DFT results

## C$_{28}$H$_{18}$N$_{6}$O$_{10}$Zn$_{2}$ in No. 2
r2SCAN+rVV10 results
formation energy: -0.30 eV/atom

## ordered TiMnCoGe$_{0.5}$Si$_{0.5}$ in No. 115
r2SCAN results
formation energy: -0.43 eV/atom